Q: What does DFT (r2SCAN) give for BaW$_6$N$_9$ (space group No. 189)?
A: The density is 10.96 g/cm³, the energy above competing phases is -14 meV/atom, the cohesive energy is 6.47 eV/atom and the states at Fermi level is 0.15 per eV per atom.

Q: What does DFT (r2SCAN) give for CdIn$_3$GeN$_5$ (space group No. 17)?
A: The formation energy is -0.08 eV/atom.

Task: estimate the DFT (r2SCAN) result for GdZr$_6$NbO$_{16}$ (space group No. 1) (remark: the magnetic order is undecided).
Answer: net magnetic moment 0.29 μB/atom

Task: estimate the DFT (r2SCAN) result for Fe$_3$GaSi$_2$ (space group No. 191).
Answer: largest atomic moment 2.02 μB, magnetisation 0.00 T, size of the spin polarisation at Fermi level 0.00 % and lead of parallel spins over the best other order -45 meV per magnetic atom